| formula | symmetry | case | theory | remark | average Fermi velocity [×10⁵ m/s] |
|---|---|---|---|---|---|
| TaPtTe5 | Cmcm | r2SCAN structure, axes a < b < c | LAK | without dispersion, so weakly bound layers or chains may lie too far apart | 7.94 |
| L21 Cu2ScAl | - | r2SCAN structure | GGA-PBEsol | - | 6.35 |
| LuAu2In | Fm-3m | r2SCAN structure | r²SCAN | - | 10.3 |
| ZrNiSb | Pnma | r2SCAN structure, axes b < a < c | r²SCAN | - | 3.47 |
| A15 Nb3Pt | Pm-3n | r2SCAN structure | LAK | the lattice has imaginary phonons at 295 K in one or more functionals | 2.22 |
| CaCdPb | P-62m | r2SCAN structure | LAK | - | 4.71 |
| Ba2Mg17 | R-3m | r2SCAN structure | LAK | - | 4.93 |
| alpha-tungsten diphosphide | - | r2SCAN structure, axes b < c < a | LAK | - | 4.55 |
| Li2PdGa | F-43m | r2SCAN structure | r2SCAN + spin-orbit coupling | - | 9.69 |
| LaPdSb | P63/mmc | r2SCAN structure | HSE06 | without dispersion, so weakly bound layers or chains may lie too far apart; its Fermi surface is small, so slight doping could change this greatly | 4.75 |
| HfPdGa | P-62c | r2SCAN structure | r2SCAN + spin-orbit coupling | - | 2.68 |
| ZrCuGe | Pnma | r2SCAN structure, axes b < a < c | HSE06 | - | 4.85 |
| Hf2PdH2 | I4/mmm | r2SCAN structure | r2SCAN + spin-orbit coupling | - | 4.25 |
| LuAuGe | P63mc | r2SCAN structure | LAK | - | 4.65 |
| BaTl4 | C2/m | r2SCAN structure, axes b < c < a | r2SCAN + spin-orbit coupling | - | 4.97 |
| Y2RhSi3 | P63/mmc | r2SCAN structure | r2SCAN + spin-orbit coupling | - | 5.02 |
| Pd5HgSe | P4/mmm | r2SCAN structure | r²SCAN | - | 4.78 |
| LaAu2Si2 | I4/mmm | r2SCAN structure | HSE06 | - | 9.75 |
| LuPdGa | Pnma | r2SCAN structure, axes b < a < c | r²SCAN | - | 5.54 |
| Mo | Im-3m | r2SCAN structure | GGA-PBEsol | - | 9.15 |
| PtSbSe | P213 | r2SCAN structure | HSE06 | - | 5.39 |
| Y3Au2 | P4/mbm | r2SCAN structure | LAK | - | 2.10 |
| ZrBi2 | Pnnm | r2SCAN structure, axes c < a < b | GGA-PBEsol | without dispersion, so weakly bound layers or chains may lie too far apart | 3.50 |
| Li2RhIn | F-43m | r2SCAN structure | HSE06 | - | 9.68 |